DFT results

With r2SCAN meta-GGA, we obtain for Au on BAs(001) an interface energy of 0.655 J/m².